Simulation summary

Q: What does transition-state theory on rev-vdW-DF2//r²SCAN+rVV10 give for the reaction N-H* + AsH3 → N-AsH2* + H2 on amorphous Si$_2$N$_2$O slab bearing NH$_2$ (1.7 nm⁻²), OH (3.4 nm⁻²) and NH (3.4 nm⁻²) (1.18 nm² supercell, gas pressure 10 Pa) (remark: this method missed its lab check on sticking probabilities; its edge-sharing tetrahedra may be unusually reactive; one patch of a glass that a learned potential made; the slab has a lower form; with estimated vibrations)?
A: The log10 of the net rate per site in s⁻¹ at 150 °C, ignoring competing reactions is -21.4, the log10 of the net rate per site in s⁻¹ at 250 °C, ignoring competing reactions is -17.1, the log10 of the net rate per site in s⁻¹ at 350 °C, ignoring competing reactions is -14.2 and the log10 of the net rate per site in s⁻¹ at 450 °C, ignoring competing reactions is -12.1.

Task: estimate the RPBE//r²SCAN+rVV10 result for the reaction Si3H8(g) → Si2H5* + SiH3* (dissociative adsorption) at two top atoms that surface each other across a trough (bare Si and bare Si) on H-covered Si(110) surface, apart from the reacting sites (1.25 nm² simulation cell) (remark: r2SCAN+rVV10 missed its lab check on barriers).
Answer: E$_a$ from the adsorbed state 0.45 eV, E$_{TS}$ relative to separated reactants 0.83 eV, reverse barrier height E$_b$,rev 2.31 eV and overall energy barrier (largest rise from any state to a later one) 0.83 eV

Task: estimate the B2GP-PLYP-D3(BJ)//ωB97X-D3(BJ) result for the electron-impact fragmentation of Ir(O)H$_2$ gas into the cation Ir(O)H⁺ and the atomic anion H⁻ (remark: not checked against measurements).
Answer: thermochemical onset at 0 K 11.81 eV

Q: What does r²SCAN+rVV10 give for a shorted capacitor of tetragonal (P4mm) BaTiO3 (001) between Fe(001) electrodes (17 cation planes thick, ending in TiO2, bcc Fe strained to fit the film, abrupt single-domain model, at the interface that the polarization points toward) (remark: not checked against measurements)?
A: The distance between the film's outermost cation plane and the first electrode plane is 1.87 angstrom, the intralayer buckling of the electrode's 1st layer is 0.00 angstrom, the Bader charge summed over the near half of the electrode, per interface area is 2.19 e/nm², the mean magnetic moment in the electrode's first plane is 2.88 μB, the ⟨q$_{Bader}$⟩ of the film's outermost O atoms is -1.26 e and the maximum vertical offset Δz of the film's O from its outermost cations (positive toward the electrode) is -0.05 angstrom.